crystal & case & functional & remark & result \\
\hline
clean TiN(100) slab & C atom (in C2H5; bonded to 2 H and C, and to Ti of the surface) of the adsorbed product of the step ZnEt2 → ZnEt* + Et*, surface concentration Γ = 0.86 nm⁻² & PBEsol ΔSCF on r2SCAN+rVV10 geometries & not checked against measurements; the product may have lower forms & ΔBE (C 1s, adsorbate-free surface WF added) vs. C bonded to 3 H and C in DEZn gas -4.25 eV \\
α-cristobalite SiO2(101) slab with single (Q3) silanols at a coverage of 4.9 nm⁻² & C atom (in C6H16HfN2; bonded to 3 H and N; one of 2 alike) of the adsorbed product of the step O-Hf(NEtMe)3* + H → O-Hf(NEtMe)2* + HNEtMe (earlier: Hf(NEtMe)4 binds at O-H and loses NEtMe as HNEtMe), surface concentration Γ = 0.61 nm⁻² & r2SCAN ΔSCF on r2SCAN+rVV10 geometries & not checked against measurements; the product may have lower forms & core-level C 1s binding-energy shift relative to C bonded to 3 H and N in gaseous Hf(NEtMe)4, a mean over 4 such atoms 0.10 eV; initial-state C 1s binding energy shift vs. C bonded to 3 H and N in gas-phase Hf(NEtMe)4, mean of 4 such atoms 0.46 eV; final-state (screening) contribution to the C 1s core-level shift relative to C bonded to 3 H and N in gaseous Hf(NEtMe)4, a mean over 4 such atoms -0.36 eV \\
bare amorphous Al2O3 & C atom (bonded to H and 2 C; C-C 1.38 to 1.39 Å; one of 2 alike) of intact adsorbed pyridine, coverage 0.90 per nm² & PBEsol ΔSCF on r2SCAN+rVV10 geometries & not checked against measurements; one small patch, and a learned potential made the glass; a bond of the surface opens; less sure, as electrons probably drifted into a level that the hole pulls down & core-level C 1s binding-energy shift (relative to C bonded to H and 2 C in gaseous pyridine, the lower in binding energy of 2 such) 1.17 eV \\
monoclinic HfO2(-111) hydroxylated to 2.3 bridged and 2.3 terminal OH groups/nm² & C atom (bonded to H and 2 C; one of 5 alike) of intact adsorbed PhSH, surface concentration Γ = 0.76 nm⁻² & HSE06 ΔSCF on r2SCAN+rVV10 geometries & not checked against measurements & core-level C 1s binding-energy shift (relative to C bonded to H and 2 C in gaseous PhSH, a mean over 5 such atoms) -0.52 eV \\
hydroxylated anatase TiO2(001), with 4.7 terminal OH per nm² & C atom (bonded to H and 2 C) of intact adsorbed acetylacetone (enol), coverage 0.78 per nm² & HSE06 ΔSCF on r2SCAN+rVV10 geometries & not checked against measurements; the real surface's full reconstruction is left out & C 1s BE shift (ref. C bound to H and 2 C in Hacac vapor) 0.24 eV \\
clean Mo(110) surface & C atom (bonded to 2 H and 2 C; one of 2 alike) of intact adsorbed BuOH, surface concentration Γ = 0.89 nm⁻² & RPBE ΔSCF on r2SCAN+rVV10 geometries & not checked against measurements & core-level C 1s binding-energy shift (relative to C bonded to 2 H and 2 C in gaseous BuOH, a mean over 2 such atoms, after adding the adsorbate-free surface's work function) -0.79 eV \\
H:Si0.5Ge0.5(100)-(2×1) with both atoms of every dimer singly H-terminated & C atom (in C4H12NSi; bonded to 2 H, N and C; one of 2 alike) of the adsorbed product of the step Si-H* + SiH2(NEt2)2 → Si-SiH2(NEt2)* + HNEt2, surface concentration Γ = 0.82 nm⁻² & HSE06 ΔSCF on r2SCAN+rVV10 geometries & not checked against measurements; one random arrangement of the alloy; the product may have lower forms & ΔBE C 1s vs. C bonded to 2 H, N and C in SiH2(NEt2)2(g) -0.69 eV \\
bare Ge(100), with buckled dimers (p(2×2)) & C atom (in C4H10AlO; bonded to 3 H and Al) of the adsorbed product of the step AlMe2(OiPr) → AlMe(OiPr)* + Me*, coverage 0.78 per nm² & PBEsol ΔSCF on r2SCAN+rVV10 geometries & not checked against measurements; the product may have lower forms & shift in C 1s binding energy from that of C bonded to 3 H and Al in dimethylaluminum isopropoxide (DMAI) vapor -1.09 eV \\